{"compound": "V2MoRh9", "space_group": "R3m", "method": "r²SCAN", "incompressibility [GPa]": 284}
{"compound": "La2NiAgC", "space_group": "P4/mmm", "method": "r²SCAN", "R(450 nm) [%]": 45, "R(550 nm) [%]": 56, "R(633 nm) [%]": 49, "R(650 nm) [%]": 49}